Simulation summary

[r2SCAN+rVV10//rev-vdW-DF2] dissociation of adsorbed SiH(CH3)3 into adsorbed Si(CH3)3 and H on F-precovered Mo(110) (10.7 F atoms per nm²), 1.12 nm² surface supercell (remark: the same calculation in rev-vdW-DF2 missed its lab check on clean surfaces' barriers; the layer has a lower arrangement that the search missed; the layer rearranges into a higher form than its reference, and a lower one may exist; any barrier to entering the layer is left out): apparent activation energy relative to the gas-phase reactant = -0.92 eV
[RPBE//rev-vdW-DF2] the reaction Ir(C2H4)2(acac)* → Ir(C2H4)2* + acac* on Ir(111) precovered with 2.5 acac per nm², 1.61 nm² cell, acac: acetylacetonate (remark: the barrier may be far too high, as the path may not begin at the reactant's lowest pose): apparent activation energy relative to the gas-phase reactant = 4.70 eV
[optB88-vdW//rev-vdW-DF2] reaction Rh(EtCp)(cod)* → Rh(cyclo[C(CHCH3)CHCHCHCH])(cod)* + H* on Rh(211) precovered with 1.1 (EtCp) per nm², 1.78 nm² cell, cod: 1,5-cyclooctadiene (remark: the same calculation in rev-vdW-DF2 missed its lab check on clean surfaces' barriers): apparent activation energy relative to the gas-phase reactant = -1.88 eV, transition-state destabilisation relative to the clean surface, both energies referenced to the gas (positive = less stable) = 0.71 eV
[r2SCAN+rVV10//rev-vdW-DF2] the reaction AlH3(N(CH3)3)* → AlH3* + N(CH3)3* on Al-terminated Al3Ti(110) precovered with 10.0 Cl per nm², 1.4 nm² cell (remark: the same calculation in rev-vdW-DF2 missed its lab check on clean surfaces' barriers; the layer has a lower arrangement that the search missed; the barrier may be too high, as the path starts above the reactants' lowest state; the saddle has no imaginary mode on a rigid slab; the surface itself rearranges; the layer rearranges into a higher form than its reference, and a lower one may exist; may include a further rebuilding of the surface): apparent activation energy relative to the gas-phase reactant = 0.53 eV, transition-state destabilisation relative to the clean surface, both energies referenced to the gas (positive = less stable) = 1.50 eV
[r2SCAN+rVV10//rev-vdW-DF2] the reaction Ru(EtCp)2* → Ru(cyclo[C(CH2CH3)CCHCHCH])(EtCp)* + H* on Ru(10-15) precovered with 11.8 H per nm², 1.69 nm² cell (remark: the same calculation in rev-vdW-DF2 missed its lab check on clean surfaces' barriers): apparent activation energy relative to the gas-phase reactant = -1.29 eV, transition-state destabilisation relative to the clean surface, both energies referenced to the gas (positive = less stable) = 1.74 eV
[rev-vdW-DF2] reaction NiCp(NO)* → Ni(cyclo[CCHCHCHCH])(NO)* + H* on Ni/Si-terminated NiSi(111) precovered with 5.2 CH3 per nm², 1.16 nm² surface supercell (remark: this method missed its lab check on clean surfaces' barriers; the barrier may be too high, as the path starts above the reactants' lowest state; the layer rearranges into a higher form than its reference, and a lower one may exist): apparent activation energy relative to the gas-phase reactant = 1.02 eV, transition-state destabilisation relative to the clean surface, both energies referenced to the gas (positive = less stable) = 2.13 eV
[rev-vdW-DF2] reaction Al(CH3CH(CH2)CH3)3* → Al(CH3CH(CH2)CH3)2* + CH3CH(CH2)CH3* on Al-terminated RuAl(100) precovered with 1.9 Me-amd per nm², 1.61 nm² cell, Me-amd: N,N'-dimethylacetamidinate (remark: this method missed its lab check on clean surfaces' barriers; the barrier may be far too high, as the path may not begin at the reactant's lowest pose; the saddle has no imaginary mode on a rigid slab; any barrier to entering the layer is left out): apparent activation energy relative to the gas-phase reactant = -0.74 eV
[r2SCAN+rVV10//rev-vdW-DF2] splitting of H2* into 2 H* on Si-terminated CoSi2(111) with Cl precoverage of 9.9 per nm², 1.12 nm² surface supercell (remark: the same calculation in rev-vdW-DF2 missed its lab check on clean surfaces' barriers; the layer has a lower arrangement that the search missed; the barrier may be too high, as the path starts above the reactants' lowest state; the surface itself rearranges; counts from the reactant's rearranged layer; the top may be too high, as its layer is in a higher form than the reactant's; may include a further rebuilding of the surface; DFT didn't follow the whole path): apparent activation energy relative to the gas-phase reactant = 1.58 eV
[optB88-vdW//rev-vdW-DF2] reaction Ni(dmap)2* → Ni(dmap)* + dmap* on Al-terminated NiAl(100), dmap: 1-dimethylamino-2-propoxide (remark: the same calculation in rev-vdW-DF2 missed its lab check): apparent activation energy relative to the gas-phase reactant = -5.81 eV
[optB88-vdW//rev-vdW-DF2] dissociation of adsorbed CuCl into Cu and Cl on the Al-terminated (001) surface of θ-CuAl2 at a precoverage of 5.5 Cu per nm², 1.46 nm² surface supercell (remark: the same calculation in rev-vdW-DF2 missed its lab check on clean surfaces' barriers; the layer has a lower arrangement that the search missed; the surface itself rearranges; the layer rearranges into a lower form than its reference; a lower path, on which other bonds change too, may exist): apparent activation energy relative to the gas-phase reactant = -3.42 eV
[RPBE//rev-vdW-DF2] H loss from SiH2I2* to give SiHI2* and H* on the Si-terminated (112) facet of tetragonal-phase MoSi2 already carrying 14.5 F adatoms per nm², 1.24 nm² surface supercell (remark: the layer has a lower arrangement that the search missed; the surface itself rearranges; the layer rearranges into a higher form than its reference, and a lower one may exist; may include a further rebuilding of the surface): apparent activation energy relative to the gas-phase reactant = 2.36 eV
[rev-vdW-DF2] SiH4* → SiH3* + H* on Si-terminated RhSi(011) (MnP type, b < a < c) with 8.8 Cl nm⁻² preadsorbed, 1.58 nm² surface supercell (remark: this method missed its lab check on clean surfaces' barriers; any barrier to entering the layer is left out; the saddle is mainly another motion than the bond's breaking): apparent activation energy relative to the gas-phase reactant = 0.11 eV